Calculated properties

HSE06+D3(BJ) run on Ca2TeCl2 (P-3m1) finished: enthalpy of formation = -2.3 eV atom⁻¹
PET-MAD-S 1.6 (machine-learned potential) run on HfSi5C3Ge3 (P3m1) (remark: without LO-TO splitting) finished: top zone-centre optical mode = 825 1/cm
DFT (PBEsol) run on Al4Co5 (I4/mmm), on the lattice of Fe4Co5 finished: net magnetic moment μ = 0.4 Bohr magnetons per atom
PET-OMAD-S (machine-learned potential) run on Sr2AgPd3Al4 (P-4m2) finished: V/N = 20 Å^3/atom
hybrid DFT (HSE06) run on Cd2Zn6S5Te3 (P3m1) finished: computed bandgap energy = 0.6 eV
OFR2 run on Ti6PdSn (P3) (remark: doubtful: it includes the strain energy of another functional's geometry) finished: enthalpy of formation = -0.3 eV atom⁻¹
PET-OMat-S (machine-learned potential) run on Hf8Co4SnSb3 (Cm) finished: enthalpy of formation = -0.5 eV atom⁻¹
hybrid DFT (HSE06) run on Sr3Hf2Se7 (I4/mmm), at the lattice parameters of Ba3Hf2Se7 finished: computed bandgap energy = 0.9 eV
DFT (PBEsol) run on InSbF6 (R-3) (remark: doubtful: two programs disagree under PBEsol) finished: m_e* = 0.86 m0
DFT (PBEsol) run on RaSrCaFeO6 (F-43m) finished: enthalpy of formation = -2.2 eV atom⁻¹
DFT (PBEsol) run on Be2Si (Fm-3m) finished: enthalpy of formation = 0.2 eV atom⁻¹
DFT (PBEsol) run on Al4C2SSe (I-4) (remark: without LO-TO splitting) finished: top zone-centre optical mode = 756 1/cm